Formula & Space group & System & Functional & Result & measured \\
\hline
Mg(OH)2·H2O & C2 & - & r²SCAN+rVV10 & cell volume per atom 7.7 Å3/atom & - \\
BaMn2N2 & I4/mmm & transition: Néel & PBE+U linear response & paramagnetic Curie temperature θp from linear-response theory -3259 K; magnon bandwidth from linear-response theory 231 meV; linear-response magnon speed 59.2 km/s & - \\
Cs2NaLaAs2 & P4_2/nmc & - & r2SCAN meta-GGA & cell volume per atom 37.0 Å3/atom & - \\
K2PtSb2 & Cmcm & - & DFT (PBE) & cell volume per atom 33.8 Å3/atom & - \\
tetragonal strontium tungstate & - & - & r²SCANh & theoretical energy gap 5.90 eV & - \\
RbAu3Tl5 & P6/mmm & - & r2SCAN meta-GGA & mass density 10.69 g/cm³; signed distance to the hull of all other phases (positive above) 74 meV atom⁻¹; cohesive energy 2.45 eV atom⁻¹; electronic DOS g(EF) 0.31 per eV per atom & - \\
Rb3Cu2Sn2Cl13 & Pmm2 & - & r²SCAN+rVV10 & cell volume per atom 26.0 Å3/atom & - \\
Ba2CdAlSi2 & Pmm2 & - & r2SCAN meta-GGA & ΔEf -0.44 eV atom⁻¹ & - \\
alpha-osmium tetraphosphide & - & start: r²SCAN & GW (G0W0@r²SCAN) & theoretical energy gap 1.12 eV & band gap = 0.4 eV (r, CdP4 type, powder, 300 to 500 K, thermal gap, twice the resistivity activation energy, resistivity vs temperature) \\
AgAuF8 & C2 & - & DFT (PBE) & theoretical energy gap 0.63 eV & - \\
Pb2HgWO6 & P-1 & - & r2SCAN meta-GGA & mass density 8.66 g/cm³; signed distance to the hull of all other phases (positive above) 4 meV atom⁻¹; cohesive energy 4.69 eV atom⁻¹ & - \\
ZrS3 & P21/m & - & diffusion Monte Carlo on cohesion (with LDA's fixed nodes, against r²SCAN+rVV10) & DMC correction to the cohesive energy -0.06 eV atom⁻¹ & - \\
ordered SmMg1.5Zn0.5 & R-3m & - & r2SCAN meta-GGA & ΔEf -0.17 eV atom⁻¹ & - \\
Pd2OCl2 & I41/amd & - & r²SCAN+rVV10 & cell volume per atom 19.6 Å3/atom & - \\
Ba2YCuO4 & P4/mmm & - & r2SCAN meta-GGA & ΔEf -2.70 eV atom⁻¹ & - \\
thorium dinitride (ThN2) & Immm & - & r2SCAN meta-GGA & net magnetic moment μ 0.00 Bohr magnetons per atom & - \\
Na3BiMg2O6 & C2/m & - & r2SCAN meta-GGA & electronic part of the relative permittivity at the r²SCAN level 3.80 & - \\
Fe5Rh7Sn4 & I222 & - & DFT (PBE) & mass density 10.15 g/cm³; signed distance to the hull of all other phases (positive above) 30 meV atom⁻¹; cohesive energy 5.07 eV atom⁻¹; electronic DOS g(EF) 0.47 per eV per atom & - \\
BaSr2Ti2O7 & I4/mmm & - & r2SCAN meta-GGA & cell volume per atom 13.3 Å3/atom & - \\
ReO3Cl & P21/c & - & r²SCAN+rVV10 & ΔEf -1.46 eV atom⁻¹ & - \\
LiSrP & P-6m2 & - & r²SCAN+rVV10 & mass density 3.12 g/cm³; signed distance to the hull of all other phases (positive above) 90 meV atom⁻¹; cohesive energy 3.44 eV atom⁻¹ & - \\
Yb4Sn2O & I4/mmm & - & r2SCAN meta-GGA & cell volume per atom 24.9 Å3/atom & - \\
FeCl2 & Cmc21 & - & r²SCAN+U & largest altermagnetic splitting between spin-up and spin-down bands 0.08 eV; average altermagnetic spin splitting 0.019 eV; stabilization energy of the best altermagnetic state over the best non-altermagnetic state 0.1 meV per magnetic atom & - \\
Cs2AgI & R-3m & - & DFT (PBE) & net magnetic moment μ 0.00 Bohr magnetons per atom & - \\